Calculated properties

BaCo$_{2}$S$_{3}$ (space group Cmcm) was studied in r²SCAN, where its hole mass (along c) equals 0.88 m_e, its hole mass (along b) equals 3.5 m_e and its hole mass (along a) equals 5.2 m_e. Within r2SCAN+rVV10, C12H22Br2MgN10O6 (space group P-1) is found to have a hole mass (at 15° from the normal to the bc plane) of 4.1 m_e and a hole mass (at 16° from [011]) of 22 m_e. Within r²SCAN, Tl$_{3}$Ca$_{2}$OsO$_{6}$ (space group C2/m) is found to have a hole mass (at 2° from [101]) of 1.1 m_e, a hole mass (at 9° from [10−1]) of 5.9 m_e and a hole mass (along b) of 10 m_e. Ge$_{3}$(PO$_{4}$)F$_{3}$ (space group R3) was studied in r²SCAN, where its hole mass (in the ab plane) equals 2.9 m_e and its hole mass (along c) equals 2.8 m_e. Within r2SCAN+rVV10, Ga$_{2}$Sn$_{2}$Se$_{5}$ (space group Pna2$_{1}$) is found to have a hole mass (along c) of 0.23 m_e, a hole mass (along a) of 1.3 m_e and a hole mass (along b) of 2.7 m_e. Within r2SCAN+U, BaCaCrF$_{7}$ (space group P2/c) is found to have a hole mass (at 3° from a) of 23 m_e and a hole mass (along b) of 46 m_e. TaVFe$_{2}$Sb$_{2}$ (space group Pm) was studied in r²SCAN, where its hole mass (at 3° from a) equals 0.78 m_e, its hole mass (along b) equals 1.2 m_e and its hole mass (at 3° from the normal to the ab plane) equals 1.5 m_e. TlPd$_{2}$Se$_{3}$ (space group P$\bar{3}$m1) was studied in r²SCAN, where its hole mass (in the ab plane) equals 0.79 m_e and its hole mass (along c) equals 0.20 m_e. Within r2SCAN+rVV10, RhF$_{5}$ (space group C2/c) is found to have a hole mass (at 6° from c) of 4.8 m_e, a hole mass (along b) of 12 m_e and a hole mass (at 6° from the normal to the bc plane) of 24 m_e. SrNi(PO$_{4}$)$_{2}$ (space group C2/m) was studied in r2SCAN+U, where its hole mass (along b) equals 1.8 m_e and its hole mass (at 5° from a) equals 20 m_e. Within r2SCAN+rVV10, SeF$_{4}$ (space group P2$_{1}$2$_{1}$2$_{1}$) is found to have a hole mass (along c) of 1.5 m_e, a hole mass (along b) of 2.7 m_e and a hole mass (along a) of 3.5 m_e. Na3Sm2TbTe6 (space group C2/m) was studied in r2SCAN+rVV10, where its hole mass (along a) equals 0.40 m_e, its hole mass (along b) equals 0.40 m_e and its hole mass (normal to the ab plane) equals 2.1 m_e. Within r²SCAN, Na3Cd2NpS6 (space group C2/m) is found to have a hole mass (along a) of 2.6 m_e, a hole mass (along b) of 2.8 m_e and a hole mass (normal to the ab plane) of 27 m_e. Within r2SCAN+U, MgCoGaO$_{4}$ (space group P4$_{1}$22) is found to have a hole mass (in the ab plane) of 3.8 m_e and a hole mass (along c) of 9.2 m_e. C$_{12}$H$_{8}$O$_{3}$ (space group P$\bar{1}$) was studied in r2SCAN+rVV10, where its hole mass (at 17° from the normal to the ab plane) equals 1.7 m_e and its hole mass (at 16° from b) equals 6.8 m_e. Within r2SCAN+rVV10, C9H9NO4 (space group P-1) is found to have a hole mass (along a) of 1.3 m_e and a hole mass (at 7° from [01−1]) of 26 m_e.